r2SCAN meta-GGA run on Ti6Ni7Al16 in Fm-3m finished: absolute ratio of negative- to positive-Grüneisen mode contributions to thermal expansion at 300 K, calculated with r²SCAN = 0.00 %, fully quasi-harmonic mean linear thermal expansivity at T = 300 K computed with r2SCAN = 10.3 ×10⁻⁶ K⁻¹, estimated high-temperature product of volumetric thermal expansion coefficient and isothermal bulk modulus (r2SCAN) = 4.70 MPa/K